Calculated properties

r2SCAN+rVV10 run on tetragonal HfO2:Ti (P42/nmc, Ti at 12.5% of cations), Hf28Ti4O64 SQS supercell, one configuration, matched to the polar phase's (001) plane at -2% biaxial strain, own lowest-energy orientation (remark: the tetragonal cell is distorted, and is tetragonal only on average) finished: density = 9.841 g/cc, effective phonon frequency of the polar modes = 250 1/cm
DFT-PBEsol run on Al3Ti (space group I4/mmm), randomly placed Ti vacancies, D022 structure, 6.2 per 100 lattice sites, or 25% of the Ti sites finished: density = 3.15 g/cc, (V − V_perfect)/V_perfect at equal number of lattice sites (uncertainty ≥ 0.5 pp) = -1.0 %
r2SCAN+rVV10 run on wurtzite-type AlN with lutetium substituted on 50% of the cation sites, relaxed lattice parameters and positions (zero stress), one Al24Lu24N48 SQS, no configurational averaging finished: density = 7.326 g/cc, effective polar phonon frequency perpendicular to c = 526 1/cm, effective polar phonon frequency (∥ c) = 430 1/cm
DFT-PBEsol run on NiSi2 (space group Fm-3m), randomly placed P atoms on Si sites, 5.8 per 100 lattice sites, or 9% of the Si sites finished: density = 4.87 g/cc, (V − V_perfect)/V_perfect at equal number of lattice sites (uncertainty ≥ 0.5 pp) = 0.4 %
rev-vdW-DF2 run on solid Hf(C5H5)2(Me)Cl, molecular crystal, P21/c, Z = 4 per primitive cell, hypothetical packing taken from the Zr analogue, ordered model of a disordered structure finished: density = 2.277 g/cc, lattice constant along the unique axis = 11.678 Å
r2SCAN+rVV10 run on monoclinic HfO2 (P21/c) with uncompensated O vacancies on 3.12% of O sites, lattice-matched to the (111) plane of the polar phase at +2% biaxial strain, in its own lowest-energy orientation, Hf32O62 supercell finished: density = 10.540 g/cc, effective phonon frequency of the polar modes = 344 1/cm
r2SCAN+rVV10 run on aluminum and gadolinium co-doped monoclinic ZrO2 (P21/c) on 6.25% and 6.25% of cation sites respectively, with 3.12% of O sites vacant for charge compensation, relaxed lattice parameters and positions (zero stress), one Zr28Al2Gd2O62 SQS, no configurational averaging finished: density = 5.797 g/cc, effective phonon frequency of the polar modes = 336 1/cm
r2SCAN+rVV10 run on m-phase HfO2 (P21/c) with a tin content of 6.25% of all cations, Hf30Sn2O64 SQS supercell, one configuration, matched to the polar phase's (111) plane at 0% biaxial strain, own lowest-energy orientation (remark: the monoclinic phase is strongly distorted) finished: density = 9.834 g/cc, effective phonon frequency of the polar modes = 276 1/cm
rev-vdW-DF2 run on solid Ti2(C6H12O2)2(dmae)4 (C6H12O2 has SMILES CC(C)([O-])C(C)(C)[O-]), P-1 phase, molecular solid, 1 formula unit in each primitive cell finished: density = 1.274 g/cc
r2SCAN+rVV10 run on monoclinic (P21/c) ZrO2 with Ni on 9.38% of the cation sites and compensating vacancies on 4.69% of the O sites, stress-free, one quasi-random Zr29Ni3O61 cell finished: density = 5.660 g/cc, effective phonon frequency of the polar modes = 349 1/cm
r2SCAN+rVV10 run on ZrO2 in the tetragonal P42/nmc structure with La replacing 12.5% of the cations, charge-balanced by vacancies on 3.12% of the O sites, Zr28La4O62 SQS supercell, one configuration, matched to the polar phase's (001) plane at -2% biaxial strain, own lowest-energy orientation (remark: the tetragonal cell is distorted, and is tetragonal only on average) finished: density = 6.214 g/cc, effective phonon frequency of the polar modes = 239 1/cm
r2SCAN+rVV10 run on P21/c monoclinic phase of ZrO2 with Be dopants at 3.12% of cation sites and charge-neutralizing O vacancies at 1.56% of sites, Zr31BeO63 SQS supercell, one configuration, matched to the polar phase's (001) plane at 0% biaxial strain, own lowest-energy orientation finished: density = 5.717 g/cc, effective phonon frequency of the polar modes = 348 1/cm
r2SCAN+rVV10 run on densified amorphous SiO2 (remark: the glass is a bond-switching model) finished: density = 2.57 g/cc
DFT-PBEsol run on cubic ScAl (space group No. 221), randomly located scandium vacancy defects (V_Sc), 6.1 defects per 100 lattice sites, i.e. 12% of the Sc sublattice finished: density = 3.03 g/cc, (V − V_perfect)/V_perfect at equal number of lattice sites (uncertainty ≥ 0.5 pp) = -3.3 %
rev-vdW-DF2 run on solid Ir(nbd)(C5H5), molecular crystal, C2/c, Z = 8 per primitive cell, hypothetical packing taken from the Co analogue, ordered model of a disordered structure finished: density = 2.517 g/cc, lattice constant along the unique axis = 5.756 Å
rev-vdW-DF2 run on solid Sn(C8H21N2Si2)2 (C8H21N2Si2 has SMILES CC(=N[Si](C)(C)C)[N-][Si](C)(C)C), molecular crystal, space group Pbcn, 4 formula units per primitive cell finished: density = 1.326 g/cc, shortest of the three unit-cell edge lengths = 11.007 Å, intermediate unit cell dimension = 11.901 Å, maximum lattice parameter, max(a, b, c) = 19.943 Å
r2SCAN+rVV10 run on HfO2 in the polar orthorhombic Pca2_1 structure with Y replacing 3.12% and Sc replacing 3.12% of the cations, charge-balanced by vacancies on 1.56% of the O sites, relaxed lattice parameters and positions (zero stress), one Hf30YScO63 SQS, no configurational averaging finished: density = 10.113 g/cc, effective phonon frequency of the polar modes = 309 1/cm
r2SCAN+rVV10 run on P21/c monoclinic phase of HfO2 with Co dopants at 3.12% of cation sites and charge-neutralizing O vacancies at 1.56% of sites, relaxed lattice parameters and positions (zero stress), one Hf31CoO63 SQS, no configurational averaging finished: density = 10.011 g/cc, effective phonon frequency of the polar modes = 346 1/cm
r2SCAN+rVV10 run on wurtzite GaN with Zn on 12.5% of the cation sites and Zr on 12.5% of the cation sites, stress-free, one quasi-random Ga36Zn6Zr6N48 cell finished: density = 6.005 g/cc, effective polar phonon frequency perpendicular to c = 525 1/cm, effective polar phonon frequency (∥ c) = 431 1/cm
rev-vdW-DF2 run on solid Zr(C14H20OSi2)Br2 (C14H20OSi2 has SMILES C[Si](C)(O[Si](C)(C)[c-]1cccc1)[c-]1cccc1), molecular crystal, space group P21/c, 4 formula units per primitive cell finished: density = 1.921 g/cc, lattice constant along the unique axis = 8.543 Å
rev-vdW-DF2 run on solid Ni(C8H16N3S2)2 (C8H16N3S2 has SMILES CCN(CC)C([S-])=NC(=S)N(C)C), molecular crystal, space group P21/c, Z = 2 in the primitive cell finished: density = 1.509 g/cc, lattice constant along the unique axis = 17.159 Å
r2SCAN+rVV10 run on HfO2 in the tetragonal P42/nmc structure with Y replacing 6.25% of the cations, charge-balanced by vacancies on 1.56% of the O sites, Hf30Y2O63 SQS supercell, one configuration, matched to the polar phase's (001) plane at +1% biaxial strain, own lowest-energy orientation (remark: the tetragonal cell is distorted, and is tetragonal only on average) finished: density = 9.921 g/cc, effective phonon frequency of the polar modes = 240 1/cm
r2SCAN+rVV10 run on polar orthorhombic (Pca21) Hf0.5Zr0.5O2 with S on 3.12% of the anion sites, relaxed lattice parameters and positions (zero stress), one Hf16Zr16O62S2 SQS, no configurational averaging finished: density = 8.195 g/cc, effective phonon frequency of the polar modes = 300 1/cm
r2SCAN+rVV10 run on P21/c monoclinic phase of Hf0.5Zr0.5O2 with Sc dopants at 12.5% of cation sites and charge-neutralizing O vacancies at 3.12% of sites, Hf14Zr14Sc4O62 SQS supercell, one configuration, matched to the polar phase's (111) plane at +2% biaxial strain, own lowest-energy orientation finished: density = 7.634 g/cc, effective phonon frequency of the polar modes = 339 1/cm
r2SCAN+rVV10 run on vacancy-compensated Be-doped wurtzite Al0.75Sc0.25N (Be on 6.25% of cation sites, vacancies on 2.08% of N sites), relaxed lattice parameters and positions (zero stress), one Al33Sc12Be3N47 SQS, no configurational averaging finished: density = 3.271 g/cc, effective polar phonon frequency perpendicular to c = 591 1/cm, effective polar phonon frequency (∥ c) = 522 1/cm
r2SCAN+rVV10 run on Y,Ce-codoped t-HfO2 (P42/nmc) with 12.5% Y and 6.25% Ce on the cation sublattice and 3.12% of O sites vacant for charge compensation, relaxed lattice parameters and positions (zero stress), one Hf26Y4Ce2O62 SQS, no configurational averaging (remark: the tetragonal cell is distorted, and is tetragonal only on average) finished: density = 9.599 g/cc, effective phonon frequency of the polar modes = 202 1/cm
r2SCAN+rVV10 run on wurtzite-type Al0.67Sc0.33N with yttrium substituted on 4.17% of the cation sites, relaxed lattice parameters and positions (zero stress), one Al30Sc16Y2N48 SQS, no configurational averaging finished: density = 3.499 g/cc, effective polar phonon frequency perpendicular to c = 598 1/cm, effective polar phonon frequency (∥ c) = 473 1/cm
r2SCAN+rVV10 run on polar orthorhombic ZrO2 with both Ge substitution (6.25% of cation sites) and uncompensated O-site vacancies (1.56% of O sites), relaxed lattice parameters and positions (zero stress), one Zr30Ge2O63 SQS, no configurational averaging finished: density = 5.948 g/cc, effective phonon frequency of the polar modes = 294 1/cm
rev-vdW-DF2 run on solid Zn(C11H25NPSe)2 (C11H25NPSe has SMILES CC(C)N=P([Se-])(C(C)(C)C)C(C)(C)C), molecular crystal, space group P21 finished: density = 1.420 g/cc, lattice constant along the unique axis = 11.837 Å, lowest optic mode frequency at the Brillouin-zone centre = 15 1/cm
r2SCAN+rVV10 run on monoclinic HfO2 (P21/c) with uncompensated O vacancies on 1.56% of O sites, Hf32O63 supercell, zero stress finished: density = 10.206 g/cc, effective phonon frequency of the polar modes = 349 1/cm
rev-vdW-DF2 run on solid Ir(cod)(C5H6B) (C5H6B has SMILES B1C=CC=C[CH-]1), molecular crystal, P21/c, Z = 4 per primitive cell, hypothetical packing taken from the Rh analogue, ordered model of a disordered structure finished: density = 2.224 g/cc, lattice constant along the unique axis = 13.144 Å
DFT-PBEsol run on orthorhombic titanium disilicide (TiSi2) (space group No. 70), oxygen atoms inserted at random interstitial positions, 11.9 defects per 100 lattice sites (remark: the interstitials may not be on their most stable site; not fully relaxed) finished: density = 4.06 g/cc, (V − V_perfect)/V_perfect at equal number of lattice sites (uncertainty ≥ 0.5 pp) = 8.6 %